## cubic BiK3O3 [I-43m, cubic]
r2SCAN meta-GGA results
EFG tensor eigenvalue Vzz for K: 3.71 ×10²¹ V/m²
electric field gradient asymmetry η at the potassium nucleus: 0.64
modulus of the potassium nuclear quadrupole coupling e²Qq/h: 5.41 MHz
highest K NQR frequency: 2.88 MHz
EFG tensor eigenvalue Vzz for Bi: -42.8 ×10²¹ V/m²
electric field gradient asymmetry η at the bismuth nucleus: 0.00

## triclinic BaF8Hg2Tc [P-1, triclinic]
r2SCAN meta-GGA results
EFG tensor eigenvalue Vzz for Ba: 7.59 ×10²¹ V/m²
electric field gradient asymmetry η at the barium nucleus: 0.53
modulus of the barium nuclear quadrupole coupling e²Qq/h: 43.3 MHz
highest Ba NQR frequency: 22.7 MHz
EFG tensor eigenvalue Vzz for Tc: 6.84 ×10²¹ V/m²
electric field gradient asymmetry η at the technetium nucleus: 0.59

## Y2Au3In [Fmmm]
r2SCAN meta-GGA results
EFG tensor eigenvalue Vzz for In: 24.8 ×10²¹ V/m²
electric field gradient asymmetry η at the indium nucleus: 0.06
modulus of the indium nuclear quadrupole coupling e²Qq/h: 463 MHz
highest In NQR frequency: 77.1 MHz

## tetragonal AsGeLaNi2 [P4/nmm, tetragonal]
r2SCAN meta-GGA results
EFG tensor eigenvalue Vzz for La: 2.85 ×10²¹ V/m²
electric field gradient asymmetry η at the lanthanum nucleus: 0.00
modulus of the lanthanum nuclear quadrupole coupling e²Qq/h: 14.2 MHz
highest La NQR frequency: 3.04 MHz
EFG tensor eigenvalue Vzz for Ge: -10.8 ×10²¹ V/m²
electric field gradient asymmetry η at the germanium nucleus: 0.00

## La6Sn2CO [Fm-3m]
r2SCAN meta-GGA results
EFG tensor eigenvalue Vzz for O: 0.00 ×10²¹ V/m²

## CaLaGa3 [Cmcm]
r2SCAN meta-GGA results
EFG tensor eigenvalue Vzz for Ca: -0.96 ×10²¹ V/m²
electric field gradient asymmetry η at the calcium nucleus: 0.48
modulus of the calcium nuclear quadrupole coupling e²Qq/h: 0.948 MHz
highest Ca NQR frequency: 0.198 MHz
EFG tensor eigenvalue Vzz for La: -3.02 ×10²¹ V/m²
electric field gradient asymmetry η at the lanthanum nucleus: 0.17

## RhSi [P21/c]
r2SCAN meta-GGA results
EFG tensor eigenvalue Vzz for Rh: 4.56 ×10²¹ V/m²
electric field gradient asymmetry η at the rhodium nucleus: 0.95
EFG tensor eigenvalue Vzz for Si: -2.97 ×10²¹ V/m²
electric field gradient asymmetry η at the silicon nucleus: 0.86

## monoclinic C6MgTa5 [C2/m, monoclinic]
r2SCAN meta-GGA results
EFG tensor eigenvalue Vzz for Mg: -0.06 ×10²¹ V/m²
electric field gradient asymmetry η at the magnesium nucleus: 0.15
modulus of the magnesium nuclear quadrupole coupling e²Qq/h: 0.291 MHz
highest Mg NQR frequency: 0.087 MHz

## monoclinic Cl6InRb2Tl [P2_1/c, monoclinic]
r²SCAN+rVV10 results
EFG tensor eigenvalue Vzz for In: 1.29 ×10²¹ V/m²
electric field gradient asymmetry η at the indium nucleus: 0.59
modulus of the indium nuclear quadrupole coupling e²Qq/h: 24.1 MHz
highest In NQR frequency: 3.90 MHz

## Ba(AsF6)(BF4) [Pnma]
r2SCAN meta-GGA results
EFG tensor eigenvalue Vzz for Ba: 5.87 ×10²¹ V/m²
electric field gradient asymmetry η at the barium nucleus: 0.80
modulus of the barium nuclear quadrupole coupling e²Qq/h: 33.5 MHz
highest Ba NQR frequency: 18.5 MHz
EFG tensor eigenvalue Vzz for B: -0.037 ×10²¹ V/m²
electric field gradient asymmetry η at the boron nucleus: 0.89

## C3H5N2NaO4S [P21/c]
r²SCAN+rVV10 results
EFG tensor eigenvalue Vzz for Na: 0.46 ×10²¹ V/m²
electric field gradient asymmetry η at the sodium nucleus: 0.81
modulus of the sodium nuclear quadrupole coupling e²Qq/h: 1.16 MHz
highest Na NQR frequency: 0.641 MHz
EFG tensor eigenvalue Vzz for S: -0.57 ×10²¹ V/m²
electric field gradient asymmetry η at the sulfur nucleus: 0.58

## cubic Pd4Sn12Y [Im-3, cubic]
r2SCAN meta-GGA results
EFG tensor eigenvalue Vzz for Y: 0.00 ×10²¹ V/m²
EFG tensor eigenvalue Vzz for Pd: 2.55 ×10²¹ V/m²
electric field gradient asymmetry η at the palladium nucleus: 0.00
modulus of the palladium nuclear quadrupole coupling e²Qq/h: 40.7 MHz
highest Pd NQR frequency: 12.2 MHz
EFG tensor eigenvalue Vzz for Sn: -8.29 ×10²¹ V/m²

## BiU2N2 [I4/mmm]
r2SCAN meta-GGA results
EFG tensor eigenvalue Vzz for Bi: -7.28 ×10²¹ V/m²
electric field gradient asymmetry η at the bismuth nucleus: 0.90
modulus of the bismuth nuclear quadrupole coupling e²Qq/h: 74.3 MHz
highest Bi NQR frequency: 11.5 MHz
EFG tensor eigenvalue Vzz for N: 0.34 ×10²¹ V/m²
electric field gradient asymmetry η at the nitrogen nucleus: 0.93

## tetragonal Bi4Br2O9Te2 [P4mm, tetragonal]
r²SCAN+rVV10 results
EFG tensor eigenvalue Vzz for Br: -0.88 ×10²¹ V/m²
electric field gradient asymmetry η at the bromine nucleus: 0.37
modulus of the bromine nuclear quadrupole coupling e²Qq/h: 6.59 MHz
highest Br NQR frequency: 3.37 MHz

## ReO2Cl3 [Pnnm]
r²SCAN+rVV10 results
EFG tensor eigenvalue Vzz for Re: -12.0 ×10²¹ V/m²
electric field gradient asymmetry η at the rhenium nucleus: 0.70
modulus of the rhenium nuclear quadrupole coupling e²Qq/h: 564 MHz
highest Re NQR frequency: 157 MHz
EFG tensor eigenvalue Vzz for O: 6.08 ×10²¹ V/m²
electric field gradient asymmetry η at the oxygen nucleus: 0.03

## tetragonal BaCa2CuLa [P4/mmm, tetragonal]
r2SCAN meta-GGA results
EFG tensor eigenvalue Vzz for Cu: 9.85 ×10²¹ V/m²
electric field gradient asymmetry η at the copper nucleus: 0.00
modulus of the copper nuclear quadrupole coupling e²Qq/h: 52.4 MHz
highest Cu NQR frequency: 26.2 MHz

## orthorhombic PtW [Pmma, orthorhombic]
r2SCAN meta-GGA results
EFG tensor eigenvalue Vzz for W: -14.1 ×10²¹ V/m²
electric field gradient asymmetry η at the tungsten nucleus: 0.03

## tetragonal AlInMnS4 [I-4, tetragonal]
r2SCAN meta-GGA results
EFG tensor eigenvalue Vzz for Mn: 2.12 ×10²¹ V/m²
electric field gradient asymmetry η at the manganese nucleus: 0.00
modulus of the manganese nuclear quadrupole coupling e²Qq/h: 16.9 MHz
highest Mn NQR frequency: 5.07 MHz
EFG tensor eigenvalue Vzz for In: -2.05 ×10²¹ V/m²
electric field gradient asymmetry η at the indium nucleus: 0.01

## tetragonal AsBaFRu [P4/nmm, tetragonal]
r2SCAN meta-GGA results
EFG tensor eigenvalue Vzz for F: 1.26 ×10²¹ V/m²
electric field gradient asymmetry η at the fluorine nucleus: 0.00

## orthorhombic CuPt2Rh [Cmmm, orthorhombic]
r2SCAN meta-GGA results
EFG tensor eigenvalue Vzz for Rh: 4.31 ×10²¹ V/m²
electric field gradient asymmetry η at the rhodium nucleus: 0.42
EFG tensor eigenvalue Vzz for Cu: -1.12 ×10²¹ V/m²
electric field gradient asymmetry η at the copper nucleus: 0.17
modulus of the copper nuclear quadrupole coupling e²Qq/h: 5.93 MHz
highest Cu NQR frequency: 2.98 MHz

## orthorhombic STeU [Pnma, orthorhombic]
r2SCAN meta-GGA results
EFG tensor eigenvalue Vzz for Te: -6.37 ×10²¹ V/m²
electric field gradient asymmetry η at the tellurium nucleus: 0.18
EFG tensor eigenvalue Vzz for S: 0.85 ×10²¹ V/m²
electric field gradient asymmetry η at the sulfur nucleus: 0.16
modulus of the sulfur nuclear quadrupole coupling e²Qq/h: 1.43 MHz
highest S NQR frequency: 0.719 MHz

## orthorhombic Hf2InZn2 [Cmmm, orthorhombic]
r2SCAN meta-GGA results
EFG tensor eigenvalue Vzz for Hf: -20.5 ×10²¹ V/m²
electric field gradient asymmetry η at the hafnium nucleus: 0.35
modulus of the hafnium nuclear quadrupole coupling e²Qq/h: 1669 MHz
highest Hf NQR frequency: 353 MHz
EFG tensor eigenvalue Vzz for Zn: -2.77 ×10²¹ V/m²
electric field gradient asymmetry η at the zinc nucleus: 0.91

## tetragonal Cr8Rh [I4/mmm, tetragonal]
r2SCAN meta-GGA results
EFG tensor eigenvalue Vzz for Rh: 1.10 ×10²¹ V/m²
electric field gradient asymmetry η at the rhodium nucleus: 0.00

## monoclinic CCrMn2 [P2_1/m, monoclinic]
r2SCAN meta-GGA results
EFG tensor eigenvalue Vzz for Cr: -1.47 ×10²¹ V/m²
electric field gradient asymmetry η at the chromium nucleus: 0.11
modulus of the chromium nuclear quadrupole coupling e²Qq/h: 5.33 MHz
highest Cr NQR frequency: 2.67 MHz
EFG tensor eigenvalue Vzz for Mn: -1.86 ×10²¹ V/m²
electric field gradient asymmetry η at the manganese nucleus: 0.73